Compound & Functional & Remark & Barrier height Φ_Bn [eV] & Barrier height Φ_Bp [eV] \\
\hline
hafnium disilicide in contact with silicon (001), with segregated Bi & r2SCAN with HSE06 band edges & this method failed its lab check & 0.20 & 0.92 \\
P-4m2 InGaSb2 (001) [zincblende (100)] with a P-6m2 tungsten carbide (10-10) overlayer & r2SCAN+rVV10 with HSE06 band edges & this method failed a lab check: a barrier's change between two metals on one substrate & 0.20 & -0.09 \\
P63/mmc tungsten disulfide (0001) with a P63/mmc nickel antimonide (10-11) overlayer & r2SCAN+rVV10 with HSE06 band edges & this method failed a lab check: a barrier's change between two metals on one substrate & 0.71 & 0.79 \\
titanium nitride in contact with c-BN (110) & r2SCAN with HSE06 band edges & this method failed its lab check & 2.99 & 2.79 \\